First-principles data

Q: What does TASK give for InAlSbAs in Pmm2, #25?
A: The computed E_g is 1.22 eV.

Q: What does r2SCAN meta-GGA give for Ga₅AlN₃Sb₃ in Cm, #8?
A: The electronic density of states near the Fermi level (within about 0.4 eV) is 0.198 states/eV per atom.

Q: What does PET-OMat-S (machine-learned potential) give for Ti₃Ni₄Ge₄ in Immm, #71?
A: The min. optical phonon freq. at Γ (imag. as negative) is 91.73 cm⁻¹.

Task: estimate the DFT (PBEsol) result for KLaBr₄ in P4/mmm, #123.
Answer: average volume per atom 33.0 Å³ per atom

Task: estimate the BEEF-vdW result for SrCd2F6 in C2/m (remark: doubtful: it includes the strain energy of another functional's geometry).
Answer: ΔE_f -2.86 eV atom⁻¹

Task: estimate the MS0 result for B2Al3N3P2 in R3m.
Answer: average volume per atom 11.4 Å³ per atom

Task: estimate the optB88-vdW result for PoSe2 in C2/m (remark: without LO-TO splitting).
Answer: highest-frequency Γ mode without LO–TO splitting 162 cm⁻¹

Task: estimate the DFT (PBEsol) result for FeIr₃ in Pm-3m, #221 (uniaxial strain ε = +0.75% along [110]).
Answer: total magnetic moment per atom 0.00 Bohr magnetons per atom

Q: What does HSE06+D3 give for Ga2InB3N6 in P-62m?
A: The m_e* is 0.39 m_e.

Task: estimate the r2SCAN meta-GGA result for Ti4Ru3Cu in Pmmm.
Answer: lattice parameter along the a axis 3.075 angstrom, b-axis lattice constant 4.327 angstrom, lattice parameter c 8.676 angstrom, mass density 8.030 g/cm^3 and mean nearest-neighbour distance 2.652 angstrom

Task: estimate the SevenNet-l3i5 (machine-learned potential) result for Mg₂GaVO₆ in R3, #146.
Answer: C44 52.92 GPa, ν_VRH 0.329, speed of sound (longitudinal, polycrystalline) 7.302 km s⁻¹, S-wave velocity of the polycrystalline material 3.689 km s⁻¹ and Debye characteristic temperature from elastic data 564.5 K

Task: estimate the DFT (PBEsol) result for TaGeSe₂ in P6₃/mmc, #194.
Answer: K_0 73 GPa

Task: estimate the r2SCAN+rVV10 result for Bi₂SeTe₂ in R3m, #160.
Answer: mass density 7.571 g/cm^3, mean nearest-neighbour distance 3.040 angstrom, lattice parameter along the a axis 4.314 angstrom, lattice parameter c 61.43 angstrom and ⟨d_NN⟩ (Bi site, 6-fold coordination) 3.091 angstrom
When Bi2SeTe2 (kawazulite, R-3m) is measured, the density is 7.5 g/cm³.

Task: estimate the rMS-RPBEl result for BaCo2Si in P63/mmc.
Answer: electronic density of states near the Fermi level (within about 0.2 eV) 0.626 states/eV per atom, degree of spin polarisation around E_F -4.54 % and highest spin magnetic moment among all atomic sites 1.414 μB

Q: What does DFT (PBEsol) give for Cd2AlNS2 in Cmc21 (on the lattice of Zn2AlNS2)?
A: The hole effective mass m_h* harmonically averaged over directions is 0.578 m_e.

Q: What does LDA (VWN) give for Ti₂Ni₃Cu₃ in R32, #155?
A: The electronic density of states near the Fermi level (within about 0.2 eV) is 0.501 states/eV per atom.

Task: estimate the DFT-LDA result for Ca2MgCu4Ga3 in P-4m2.
Answer: electronic density of states near the Fermi level (within about 0.2 eV) 0.454 states/eV per atom

Task: estimate the DFT (PBEsol) result for RuPd₃Ge₂Si₂ in P4mm, #99 (+1.5% equibiaxial strain in (001)).
Answer: lattice parameter along the a axis 3.392 angstrom, lattice parameter c 10.17 angstrom, mass density 8.823 g/cm^3, mean nearest-neighbour distance 2.480 angstrom, minimum first-shell coordination distance d_min of Pd 2.455 angstrom and d_max from Pd to its first coordination shell 2.966 angstrom

Task: estimate the MVS result for In₃Ga₂P₄As in I-4m2, #119 (under 1.5 GPa).
Answer: computed smallest direct gap 1.905 eV

Q: What does HISS give for C₇H₄Br₂O in P2₁, #4?
A: The computed smallest direct gap is 4.072 eV.

Task: estimate the DFT-LDA result for In₂Cu in P-3m1, #164.
Answer: electronic density of states near the Fermi level (within about 0.2 eV) 0.360 states/eV per atom

Q: What does DFT (PBEsol) give for WFe₂Ni in P4/mmm, #123?
A: The ΔE_f is -0.05 eV atom⁻¹.

Task: estimate the DFT (PBEsol) result for CuZrF₆ in P2₁/c, #14.
Answer: electronic density of states near the Fermi level (within about 0.4 eV) 0.169 states/eV per atom, degree of spin polarisation around E_F -19.08 %, highest spin magnetic moment among all atomic sites 0.317 μB and ΔE vs. P-1 order 127.1 meV/atom

Task: estimate the OFR2 result for La₂Pd₄Al₃Si in P-4m2, #115.
Answer: computed E_g 0.00 eV

Task: estimate the MACE-MPA-0 (machine-learned potential) result for Cu₂ZnGeSTe₃ in Cm, #8 (+2.4% equibiaxial strain in (001)).
Answer: average volume per atom 26.3 Å³ per atom

Q: What does HISS give for Al₅SiS₄ in I4/m, #87 (remark: doubtful: this method may have relaxed the cell to another structure than the given one)?
A: The electronic density of states near the Fermi level (within about 0.2 eV) is 0.175 states/eV per atom.

Q: What does GFN1-xTB (tight binding) give for W₃S₂Se₄ in P3m1, #156 (remark: doubtful: it relaxed to a cell whose proportions differ from the given one's by over 8%)?
A: The average volume per atom is 18.7 Å³ per atom.

Q: What does DFT (PBEsol) give for Mg₅CdS₂Se₄ in P1, #1?
A: The m_e* is 0.19 m_e.

Task: estimate the HSE06 hybrid DFT result for CdAl2O4 in Imma (on the lattice of CdFe2O4).
Answer: K_0 125 GPa

Q: What does r2SCAN meta-GGA give for Hf₂SnGeO₈ in I-4m2, #119 ([110], [001] shear strain component = +1.5%)?
A: The energy relative to the unstrained structure is 0.615 meV/atom and the tangential stress is 1.025 GPa.

Q: What does optB86b-vdW give for beta-Cr₂N in P-31m, #162 (uniaxial [0001] strain of -2.4%, laterally clamped)?
A: The electronic density of states near the Fermi level (within about 0.2 eV) is 1.017 states/eV per atom.

Task: estimate the WC result for RuCoNiSi₆ in Imm2, #44 (under 9 GPa).
Answer: computed E_g 0.00 eV